Calculated properties

formula; space group; theory; result
Ga1 La1 Sn1 (010); Cmcm, no. 63; r²SCAN+rVV10; vacuum work function 2.70 eV
As2 Ba2 O11 Te1 Zn2; P21/c, no. 14; PBE0; net magnetization 0.00 μB per atom